clean TiN(100), reaction [C2H3O2]* + MoF6 → F* + [C2H3O2]MoF5* at a full inhibitor layer of acetic acid (bound by AcOH → C2H3O2* + ½ H2; 5.6 per nm²), less one molecule per cell,, lateral cell area: 1.78 nm²
functional: r2SCAN+rVV10
net Bader charge of the reacting Ti atom at the TS: 2.08 e
net Bader charge of the reacting O atom at the TS: -1.26 e
net Bader charge of the reacting Mo atom at the TS: 2.73 e
net Bader charge of the reacting F atom at the TS: -0.64 e